With WC, we obtain for MgCd2HgTe4 (space group Cm) (+2.4% uniaxial strain along [001], other dimensions held) a mean electron effective mass of 0.06 electron masses.

With GFN1-xTB (tight binding), we obtain for HfTi3O8 (space group Pm) (remark: doubtful: it relaxed to a cell whose proportions differ from the given one's by over 8%) a mean electron effective mass of 2.54 electron masses.

With r²SCAN, we obtain for Pb3Nb2O8 (space group C2) (remark: doubtful) a mean electron effective mass of 1.11 electron masses.

With GGA-PBE, we obtain for GeSiO4 (space group Imm2) (at 7.5 GPa) a mean electron effective mass of 0.60 electron masses.

Calculations on Li2TaNbO6 (space group R-3) (+2% biaxial strain in the (0001) plane) with GGA-PBEsol yield a mean electron effective mass of 0.60 electron masses.

Calculations on LaScAl2O6 (space group P-3m1) (+0.5% biaxial strain in the (10-10) plane) with r²SCAN yield a mean electron effective mass of 2.21 electron masses.

Calculations on Si3P4 (space group P63) with revPBE+D3(BJ) yield a mean electron effective mass of 0.52 electron masses.

Calculations on NiPSe3 (space group R3) (+1.5% biaxial strain in the (0001) plane, other dimensions held) with rev-vdW-DF2 (remark: doubtful: the gap is so narrow that the bands may be inverted) yield a mean electron effective mass of 0.65 electron masses.

With GGA-PBE, we obtain for Ca2CrO2Cl2 (space group I4/mmm) (remark: not the ground state; doubtful) a mean electron effective mass of 0.66 electron masses.

With GGA-PBEsol, we obtain for SnSiO4 (space group R-3m) (at 2 GPa) a mean electron effective mass of 0.56 electron masses.

Calculations on HfTiI8 (space group P2) with PBE+D3(BJ) (remark: doubtful) yield a mean electron effective mass of 2.20 electron masses.

With GGA-PBE, we obtain for Mg3Hg2ZnSe6 (space group P3m1) a mean electron effective mass of 0.07 electron masses.

Calculations on brookite (TiO2) with GFN1-xTB (tight binding) (remark: doubtful) yield a mean electron effective mass of 2.80 electron masses. Experimentally, TiO2 (anatase, I41/amd) has an electron mass of 1 m_e (single crystal).

With LDA (VWN), we obtain for BP (space group P-6m2) a mean electron effective mass of 0.32 electron masses. Measurements on BP (zincblende, F-43m) find an electron mass of 0.67 m_e (300 K).

Calculations on BeZn2S2Te (space group Imm2) with PBEsol+D3 yield a mean electron effective mass of 0.18 electron masses.

With GGA-PBE, we obtain for Pb2ZrTiO6 (space group P4/mmm) (at 3 GPa) (remark: doubtful) a mean electron effective mass of 0.78 electron masses.